Simulation summary

1. hexagonal La2O3, Ti-on-La substitution, charge +2, spin 1/2, about Cs symmetry, nucleus: La with 7 O at 2.34 to 2.80 Å, 2.8 Å from the atom with the most spin, mean of 2 alike: DD-PBE0 on HSE06 geometries (remark: the isotropic part lacks core polarization) isotropic part of the ¹³⁹La hyperfine tensor -10.8 MHz, anisotropic ¹³⁹La hyperfine coupling constant b (A∥ = a + 2b) -0.99 MHz